Simulation summary

With r2SCAN, we obtain for Sr₂Cu₇Al₁₂ in P-3 a spectral reflectance R(λ) at 450 nm of 64 %, a spectral reflectance R(λ) at 550 nm of 66 %, a spectral reflectance R(λ) at 633 nm of 65 % and a spectral reflectance R(λ) at 650 nm of 65 %.

Calculations on HfNbMo in I4mm with r2SCAN yield a spectral reflectance R(λ) at 450 nm of 56 %, a spectral reflectance R(λ) at 550 nm of 57 %, a spectral reflectance R(λ) at 633 nm of 57 % and a spectral reflectance R(λ) at 650 nm of 56 %.

With r2SCAN, we obtain for Sr3Pt2 in R-3 a spectral reflectance R(λ) at 450 nm of 39 %, a spectral reflectance R(λ) at 550 nm of 40 %, a spectral reflectance R(λ) at 633 nm of 41 % and a spectral reflectance R(λ) at 650 nm of 43 %.

Calculations on LaYGaAl in F-43m with r2SCAN yield a spectral reflectance R(λ) at 450 nm of 62 %, a spectral reflectance R(λ) at 550 nm of 61 %, a spectral reflectance R(λ) at 633 nm of 63 % and a spectral reflectance R(λ) at 650 nm of 63 %.